YNiB4 (space group I4/mmm) / r2SCAN meta-GGA (remark: metallic, and in good metals electrons carry most of the heat) / electronic thermal conductivity from the Wiedemann–Franz law at 300 K: 22 W m⁻¹ K⁻¹ / ratio of bulk to shear moduli (K/G): 1.33 / longitudinal sound velocity: 8.62 km/s / shear wave velocity: 5.29 km/s / average sound velocity: 5.83 km/s / Debye temperature: 806 K / lower limit of lattice thermal conductivity: 2.3 W m⁻¹ K⁻¹